DFT results

tetragonal Co₂Ti₃ [P4/mmm] was studied in PET-OMat-S (machine-learned potential), where its frequency of the lowest Γ-point optical mode (negative values denote imaginary frequencies) equals 65.46 cm^-1.
ZrTiNb2Si8 [C222] was studied in LDA, where its density of states N(E) averaged over approximately EF ± 0.4 eV equals 0.277 states/eV per atom.
Within PBEsol, a (112̄0)-oriented surface of rhombohedral Ni₂FeMn [R3m] (slab thickness = 4.9 Å) (remark: doubtful) is found to have a surface energy γ of 2.8 J/m2.
Within r²SCAN+SOC, orthorhombic copper germanide (remark: doubtful: it includes the strain energy of another functional's geometry) is found to have a formation enthalpy of 0.0 eV atom⁻¹.
A neutral Ar interstitial in RhP3 [Im-3] (32-atom cell) was studied in HSE06, where its density of states N(E) averaged over approximately EF ± 0.4 eV equals 0.095 states/eV per atom.
Na substituting for Si in stishovite (SiO2) [P42/mnm] (25% Na) was studied in r2SCAN, where its total spin magnetic moment of the cell equals 3 μB and its max. atomic spin moment ms equals 0.712 μB.
A N_O center (3-fold site) in rhombohedral V₃BaO₈ [R3̄] (1-in-24 replacement) was studied in HSE06, where its substitution energy equals 3.8 eV.
monoclinic In₈Ga₂AsP₃Sb₆ [Pm] was studied in HSE06 (remark: doubtful: it includes the strain energy of another functional's geometry), where its mixing enthalpy with respect to R3m GaIn₄As₂Sb₃ and R3m GaIn₄P₂Sb₃ equals 0.201 meV atom⁻¹.